| compound | symmetry | case | theory | remark | result |
|---|---|---|---|---|---|
| P:HfO₂, monoclinic P21/c, with P on 12.5% and compensating vacancies on 3.12% of the cation sites | - | zero pressure, one Hf₂₇P₄O₆₄ SQS | r²SCAN+rVV10 | not checked against measurements | short lattice constant of the pseudocubic cell 5.104 Å; median of the three pseudocubic lattice parameters 5.121 Å; longest cell edge in the pseudocubic setting 5.301 Å |
| bare CoSi2(111), ending in a Si-Co-Si trilayer | - | intact adsorbed N2O, coverage 0.91 per nm² | r²SCAN on r²SCAN+rVV10 geometries | at best metastable, as a reacted form is lower | adsorbate-modified work function 5.43 eV |
| the reaction SiCl2I* → SiClI* + Cl* on Si-terminated tetragonal MoSi2(112) | - | - | RPBE//rev-vdW-DF2 | the saddle has no imaginary mode on a rigid slab | transition-state energy relative to the adsorbed reactant 0.43 eV |
| the gas-phase dissociative ionization e⁻ + GeEt2 → GeEt + C2H5⁺ + 2 e⁻ | - | - | ωB97M-V//ωB97X-D3(BJ) | not checked against measurements | thermochemical onset at 0 K 10.53 eV |
| antipolar Pbca Hf₀.₅Zr₀.₅O₂ co-doped with 12.5% La and 6.25% Ce on the cation sublattice and charge-compensated by 3.12% vacancies on the O sublattice | - | zero pressure, one Hf₁₃Zr₁₃La₄Ce₂O₆₂ SQS | r²SCAN+rVV10 | the antipolar phase is strongly distorted | cell volume normalized per cation site 35.15 Å³ |
| O(2×2)/Ru(0001) surface with hcp-site O at 1/4 ML coverage | - | I atom (bonded to C, and to Ru of the surface) of intact adsorbed EtI, coverage = 0.99/nm2 | PBEsol ΔSCF on r²SCAN+rVV10 geometries | not checked against measurements | core-level I 3d5/2 binding-energy shift (relative to I bonded to C in gaseous EtI, after adding the adsorbate-free surface's work function) -0.85 eV |
| ferroelectric orthorhombic HfO₂ | - | Sr-N pair (Sr_{Hf}–N_{O}), charge 0, at a 3-fold site of O, C1 symmetry, local vibrational mode: the only one, mainly a stretch of O-N | DFT-r2SCAN | - | kinetic energy distribution (KED) fraction for the N atom in the defect 0.54; normalized kinetic energy distribution (KED) weight in the mode for a neighboring O atom 1.40 Å away from the defect's N 0.46 |
| fluorinated monoclinic ZrO2(-111), with 18.0 F per nm² | - | etch step *ZrF5 + *O + HF(g) + HF(g) → *ZrF5-F + *O-H + HF(g) (HF splitting its H-F bond over ZrF5 and O, with a second HF as the proton's relay), cell area 1.33 nm² | HSE06-D3(BJ)//r²SCAN+rVV10 | not checked against measurements; a higher saddle may lie on the way; other bonds change too; the barrier may be largely the molecule's release from another site; the product isn't quite the equation's; the saddle covers only a later part of the step; the saddle covers only part of the step; the surface is metastable, as it has a lower form | ΔE‡_rev (adsorbed products → TS) 0.74 eV |
| CH₃CHNCH₃_ads → CH₃CNCH₃_ads + H_ads step on the Ru/Si-terminated surface of CsCl-type RuSi(110) | - | - | optB88-vdW//rev-vdW-DF2 | the same calculation in rev-vdW-DF2 missed its lab check | transition-state energy relative to the adsorbed reactant 0.55 eV; Ea,app (from the gas-phase reactant) -0.57 eV |
| clean α-Al₂O₃(0001) | - | C atom (in C6H18N3Zr; bonded to 3 H and N; C-N 1.45 Å) of reacted ZrCp(NMe2)3 (split into C6H18N3Zr (on Al and O) and C5H5 (on Al)), coverage = 0.73/nm2 | r²SCAN+rVV10 | other products may be lower | shortest C–H bond 1.09 Å; C-H bond length (max) 1.10 Å; Δz above the uppermost heavy atom of the adsorbate-free surface 2.8 Å |
| gaseous W(OH)2Cl2 | - | - | PBE0-D3(BJ)//ωB97X-D3(BJ) | strong spin-orbit coupling is left out | singlet–triplet splitting E(S) − E(T) 34.7 kJ/mol |
| amorphous In-Ga-Zn oxide (In:Ga:Zn = 5:1:6) | - | O atom (bonded to 4 In; 3.74 Å from the defect) at interstitial H (charge +1; as a hydroxyl; nearest metals In at 2.6 Å, In at 2.6 Å, In at 2.7 Å, In at 2.8 Å and Zn at 3.5 Å) | DFT-r2SCAN | not checked against measurements; a learned potential made the glass; includes a lasting rearrangement of the glass; without the cell's charged background, about 0.2 eV higher per unit of positive charge; with the core hole its sign may differ | initial-state contribution to the O 1s binding energy shift from the average over O atoms in the defect-free film 0.59 eV; O 1s binding energy shift in the initial-state approximation, relative to the same atom without the defect -0.06 eV |
| Al₇N₈Sc | Cm, no. 8 | Sc-site Hf, ordered alloy, chemical potentials referenced to the elemental phases | rev-vdW-DF2 with HSE06 band edges | not checked against measurements | formation energy with the Fermi level at midgap 0.36 eV; stable charge state q at midgap EF 1 e |
| anatase TiO2 with 2 La for Ti and 1 W for Ti in 8 formula units | - | lowest arrangement found, stress-free, space group P1 | r²SCAN+rVV10 | not checked against measurements; the anatase cell is probably only metastable; the anatase cell is partly reconstructed | greatest distance of any O atom from its ideal site 1.34 Å |
| Al₃V | I4/mmm, no. 139 | (2 1 3) facet, outer planes as cut: Al/Al/Al/V at depths of 0.0/0.4/0.7/1.1 Å, axes: 3.8 × 3.8 × 8.3 Å | optB88-vdW//rev-vdW-DF2 | not checked against measurements | vacuum work function 4.6 eV |
| 5-atom W cluster on TiN(111), with a full layer of O in the places of the next N, and H on one O in three | - | unreacted on the surface | DFT-PBEsol | the same calculation in r2SCAN+rVV10 missed its lab check; rests on an intact structure that is metastable against reacting with the surface; an idealized termination; the flat form isn't level | energy of the heaped or upright form less the flat-lying form -1.84 eV |
| gas-phase dissociative electron attachment e⁻ + RuMeF → RuF⁻ + CH3 | - | - | CCSD(T)//ωB97X-D3(BJ) | not checked against measurements | thermochemical onset at 0 K 1.08 eV |
| bare Cu(111) | - | reaction [C4H9S]* + HfCpCl3 → Cl* + [C4H9S]Hf(C5H5)Cl2 (HfCpCl3 = trichloro(cyclopentadienyl)hafnium) at a full inhibitor layer of butanethiol (bound by BuSH → C4H9S* + ½ H2; 6.1 per nm²), less one molecule per cell,, 1.48 nm² cell, gas at 10 Pa | transition-state theory on rev-vdW-DF2//r²SCAN+rVV10 | not checked against measurements; from a constrained structure, not a true saddle; the top may be a constrained point on the way into the layer; with estimated vibrations | log10 of net reaction events per site per second at 150 °C, disregarding competing reactions -21.2; log10 of net reaction events per site per second at 250 °C, disregarding competing reactions -17.4; log10 of net reaction events per site per second at 350 °C, disregarding competing reactions -14.8 |
| glassy InGaZnO₄ | - | In atom (bonded to 5 O; to 6 O without the defect; 2.51 Å from the defect) at an O vacancy holding two H (charge 0; as two H on metals; the missing O was bonded to 2 In, 1 Ga and 1 Zn; nearest metals Ga at 2.1 Å, In at 2.2 Å, Zn at 2.3 Å, In at 2.5 Å and Zn at 3.2 Å) | DFT-r2SCAN | such values missed their lab check, which had only other elements; a learned potential made the glass; the sign means little, as η is near 1 | indium-115 quadrupolar coupling C_Q 292 MHz; EFG tensor asymmetry 0.98 |
| amorphous SiO2 with 4.1 OH per nm² | - | reaction CCTBA → Co2(CO)5(C6H10)* + CO (CCTBA = dicobalt hexacarbonyl tert-butylacetylene), 1.45 nm² cell, gas at 10 Pa | transition-state theory on ωB97M-V//r²SCAN+rVV10 | not checked against measurements; its electronic state is in doubt; one patch of a glass that a learned potential made; the slab has a lower form | −kB d ln k_des/d(1/T) of the gaseous product at 250 °C 0.18 eV; decadic logarithm of the rate constant for release of the gaseous product from the surface in s⁻¹ at 250 °C 12.3 |
| the gas-phase dissociation GaH(OMe)⁻ → Ga(OMe) + H⁻ | - | - | ωB97M-V//ωB97X-D3(BJ) | not checked against measurements | fragmentation energy at 0 K 1.77 eV |
| gas-phase fragmentation of C₂H₅I⁺ to H⁺ and neutral CH₃CHI | - | parent molecule: iodoethane | ωB97M-V//ωB97X-D3(BJ) | not checked against measurements | fragmentation energy at 0 K 8.50 eV |
| bare Pt(111) | - | C atom (in C8H10O2Ru; bonded to 3 C and Ru; one of 2 alike) of the adsorbed product of the step Ru(dmbd)(CO)3 → Ru(dmbd)(CO)2* + CO* (dmbd = 2,3-dimethylbutadiene), coverage 0.94 per nm² | r²SCAN ΔSCF on r²SCAN+rVV10 geometries | not checked against measurements; the program warned about the relaxation's electronic state; the product may have lower forms; a charge-transfer final state, so the main line may lie higher | core-level C 1s binding-energy shift (relative to C bonded to 3 C and Ru in gaseous Ru(dmbd)(CO)3, after adding the adsorbate-free surface's work function) -0.66 eV; final-state (screening) part of the C 1s shift (relative to C bonded to 3 C and Ru in gaseous Ru(dmbd)(CO)3, after adding the adsorbate-free surface's work function) -1.91 eV |
| F substituting for one Pd atom at a depth of 2.3 Å in Pd(111) | - | - | rev-vdW-DF2 | this method missed its lab check on pure metals | reaction energy for substituting F for Pd, consuming HF(g) and yielding ½ H₂(g) and Pd(s) 2.71 eV; energy change on moving the impurity to this site from an equivalent site 4.5 Å below the surface 0.00 eV |